## VMg4O5(001) (I4/m), slab thickness = 8.5 Å
r2SCAN+D3(BJ)-ATM results
remark: not the ground state
γ_surf: 1.34 J/m2

## AlGa2InO6 (C2/c)
HISS results
calculated E_gap: 4.97 eV

## Ag4GeSb3Te8 (R-3m)
HSE06 results
bulk elastic modulus: 54 GPa

## Ti5NbAl2C4 (P3m1)
vdW-DF2 results
electronic DOS in a window of about ±0.4 eV centered on the Fermi energy: 0.353 states/eV per atom

## TiHf3C2N2 (C2/m), neutral N self-interstitial (N_i), 48-atom supercell, elemental reference states
r2SCAN+SOC results
remark: doubtful: it includes the strain energy of another functional's geometry
defect formation enthalpy ΔH_f: 3.39 eV

## Ag2BaSiSe2Te2(100) (C2), slab thickness = 3.7 Å
TASK results
IP: 5.44 eV

## Al2AuCa(001) (Cmcm), slab thickness = 7.0 Å
TM results
remark: doubtful: it includes the strain energy of another functional's geometry
γ_surf: 1.49 J/m2

## Al3InAs2Sb2(11-20) (P3m1), slab thickness = 4.2 Å
HSE06 results
γ_surf: 0.42 J/m2

## Zn4Hg2SeTe5 (Cm)
PBEsol results
calculated maximum bandgap in the neighbourhood of the Fermi energy: 0.257 eV
calculated HOMO-LUMO energy gap ΔE_HL: 0.257 eV

## TiNa2TeO6 (R-3)
MACE-MPA-0 (machine-learned potential) results
Hill-averaged shear modulus G_H: 38.22 GPa
Young's modulus (Voigt–Reuss–Hill average): 105.0 GPa
c11: 265.9 GPa
c12: 83.39 GPa
c13: 74.55 GPa
c33: 245.7 GPa

## Ga5AlPSb5 (P1), neutral Li interstitial, 24-atom cell, from the pure elements
MS-B86bl results
remark: doubtful: it includes the strain energy of another functional's geometry
defect formation enthalpy ΔH_f: -0.18 eV

## InNi4Ca2Si3 (P-4m2), neutral Ca vacancy defect (Vac_Ca), 30-atom supercell
HSEsol results
electronic DOS in a window of about ±0.4 eV centered on the Fermi energy: 0.416 states/eV per atom

## Sc2SiSe (R-3m), (11-20) surface, 3.8 Å film
HSE06 results
conduction band minimum below the vacuum level: 3.67 eV

## Al2GaCu9 (P4/mmm), Cd at the Al position (Cd_Al), 1 in every 8 substituted
r²SCAN results
cell length a: 3.656 angstrom
unit-cell parameter c: 10.97 angstrom
average distance from the dopant site to its 12 nearest neighbors: 2.650 angstrom
change in average atomic volume: 1.044 %

## NbV2Ga2 (P4/mbm), Fe substituting for V, 1 in 12
PBEsol results
energy of substitution: 0.73 eV

## IrBa2O4 (P4/mmm)
r²SCAN results
remark: not the ground state; doubtful
calculated HOMO-LUMO energy gap ΔE_HL: 0.452 eV